Calculated properties

Q: What does B3LYP-D4/C-PCM with 12 explicit outer waters give for Mn(H2PO4)(H2O)5⁺ (aq) (octahedral, sextet, ligand bound by 1 phosphoryl O, protonated at phosphoryl O ×2; ligand, in any protonation state: phosphate)?
A: The average distance from manganese to the bound phosphoryl oxygen is 2.148 Å, the average manganese–water bond length is 2.242 Å, the n_HB donated to outer-shell waters is 10 and the number of HOH···solute hydrogen bonds from the outer waters is 6.